Calculated properties

CsMgCuSe2 [Cmme, No. 67] / r²SCAN / formation energy from the elements: -1.1 eV atom⁻¹
CsZnSbCl6 [P312] / PET-OMat-S (machine-learned potential) / formation energy from the elements: -1.4 eV atom⁻¹
ZrSn3S7Se [P3m1] / rVV10 / formation energy from the elements: -0.8 eV atom⁻¹
SiTe2F5 [C2/m, No. 12] / r2SCAN+D3(BJ) / formation energy from the elements: -2.4 eV atom⁻¹
GeO2 [Pa-3, No. 205] / RPA@r2SCAN / formation energy from the elements: -1.6 eV atom⁻¹; vs measured: GeO2 (phase not stated): formation enthalpy = -138.7 kcal/mol, or -2.005 eV/atom (crystalline)
LaSeCl [Pnma, No. 62] / GGA-PBEsol / formation energy from the elements: -2.3 eV atom⁻¹
NaScS2 [P-3m1, No. 164] / r²SCAN / formation energy from the elements: -2.0 eV atom⁻¹
Ca3FeCu2O6 [C2/m, No. 12] / MS-B86bl (remark: doubtful: it includes the strain energy of another functional's geometry) / formation energy from the elements: -1.8 eV atom⁻¹